First-principles data

Q: What does HSE06 give for the (001) surface of V11Mo (space group Immm, orthorhombic) (film thickness 19.0 Å)?
A: The vacuum work function is 4.98 eV.

Task: estimate the r2SCAN result for the (110) surface of Cu5Al4 (space group I4/mmm, tetragonal) (film thickness 11.1 Å) (remark: doubtful: the k-mesh, or the interpolation on it, may be too coarse).
Answer: vacuum work function 4.51 eV

Task: estimate the r2SCAN result for a (11-20) film of CuIrS2 (about 14 Å thick (on the ordered crystal's own axes), with Ru for the outermost Ir).
Answer: vacuum work function 4.84 eV

Q: What does r2SCAN+D3(BJ) give for the (100) surface of IrPd2Zn5 (space group I4/mmm) (5.8 Å film)?
A: The vacuum work function is 4.61 eV.

Q: What does AM05 give for the (101) surface of NaPoSe2 (space group I41/amd, tetragonal) (film thickness 10.7 Å)?
A: The vacuum work function is 3.73 eV.

Q: What does PBEsol give for the (110) surface of MgZr3Ti2 (space group P4/mmm, tetragonal) (film thickness 4.3 Å)?
A: The vacuum work function is 3.76 eV.

Task: estimate the PBEsol result for the (010) surface of LaY2Ni4Zn2 (space group C2/m) (8.2 Å film).
Answer: vacuum work function 3.56 eV

Q: What does r2SCAN+rVV10 give for the (001) surface of Ta3Ga2N (space group P4132, cubic) (film thickness 5.2 Å)?
A: The vacuum work function is 3.88 eV.

Q: What does HSE06 give for the (100) surface of MgNiP (space group P4/nmm, tetragonal) (film thickness 5.6 Å)?
A: The vacuum work function is 4.19 eV.

Q: What does rVV10 give for a two-dimensional structure of SbSe2 (space group R-3m, rhombohedral) (4 layers thick) (remark: doubtful: the result may have an error that comes from the set-up or the analysis)?
A: The vacuum work function is 5.65 eV.

Q: What does HSE06 give for the (11-20) surface of BaSrPt (space group P3m1, trigonal) (film thickness 8.8 Å)?
A: The vacuum work function is 2.57 eV.

Q: What does r2SCAN give for the (100) surface of Rh3Al (space group I4/mmm, tetragonal) (film thickness 5.7 Å)?
A: The vacuum work function is 4.89 eV.

Q: What does r2SCAN give for the (010) surface of Pt5In (space group C2/m, monoclinic) (film thickness 8.5 Å)?
A: The vacuum work function is 5.22 eV.

Task: estimate the optB88-vdW result for the (11-20) surface of PbSnSe2 (space group R-3m, rhombohedral) (film thickness 6.4 Å).
Answer: vacuum work function 4.31 eV

Q: What does r2SCAN give for the (100) surface of MnPdP (space group P4/nmm, tetragonal) (film thickness 9.1 Å)?
A: The vacuum work function is 4.42 eV.

Task: estimate the HSE03 result for the (110) surface of La2AsTe (space group P4/mmm, tetragonal) (film thickness 6.3 Å).
Answer: vacuum work function 2.98 eV

Q: What does HISS give for the (110) surface of HfTaW2Si2 (space group Fmm2) (4.4 Å film)?
A: The vacuum work function is 4.08 eV.

Q: What does TASK give for the (110) surface of Y2CuTe (space group Cmcm, orthorhombic) (film thickness 7.9 Å)?
A: The vacuum work function is 2.23 eV.

Task: estimate the r2SCAN+rVV10 result for the (001) surface of CoPd2Ni5 (space group Immm, orthorhombic) (film thickness 7.5 Å).
Answer: vacuum work function 4.57 eV

Task: estimate the PBEsol result for a (101) film of Y4ZnAl (about 10 Å thick).
Answer: vacuum work function 2.97 eV

Task: estimate the r2SCAN result for the (110) surface of BaAu2 (space group I41/amd, tetragonal) (film thickness 4.7 Å).
Answer: vacuum work function 2.67 eV

Task: estimate the HSE06 result for the (11-20) surface of NiAuSnSb (space group P3m1, trigonal) (film thickness 4.1 Å) (remark: doubtful).
Answer: vacuum work function 4.39 eV

Task: estimate the PBEsol result for the (100) surface of ScCoNiGe2 (space group I-4m2, tetragonal) (film thickness 7.6 Å).
Answer: vacuum work function 4.16 eV

Task: estimate the SOGGA result for the (101) surface of YSc2Ir3 (space group P4/mmm) (12.3 Å film).
Answer: vacuum work function 3.47 eV

Q: What does PBEsol give for the (001) surface of FeCo6Ni5 (space group Immm) (5.2 Å film)?
A: The vacuum work function is 4.82 eV.

Task: estimate the r2SCAN+D3(BJ) result for a two-dimensional structure of ordered Zr0.5Ti0.5Te2 (space group C2/m, monoclinic) (1 monolayer) (remark: doubtful).
Answer: vacuum work function 4.93 eV

Q: What does LDA give for a two-dimensional structure of ZrVTe4 (space group P2/m, monoclinic) (1 monolayer)?
A: The vacuum work function is 5.07 eV.

Task: estimate the LDA result for the (100) surface of SrRh2Al2 (space group P4/nmm, tetragonal) (film thickness 8.6 Å).
Answer: vacuum work function 3.47 eV

Task: estimate the PBEsol result for the (010) surface of Zr3C2O (space group C2/m) (14.7 Å film).
Answer: vacuum work function 2.78 eV

Task: estimate the HSE06 result for the (010) surface of HfZr2Rh3 (space group Immm, orthorhombic) (film thickness 8.7 Å).
Answer: vacuum work function 4.11 eV

Task: estimate the PBEsol result for the (100) surface of SrMgGaGe2 (space group I-4m2, tetragonal) (film thickness 4.3 Å).
Answer: vacuum work function 3.47 eV

Q: What does r2SCAN give for the (10-10) surface of Mg3Y3Zn2Al (space group P-62m, hexagonal) (film thickness 19.7 Å)?
A: The vacuum work function is 3.19 eV.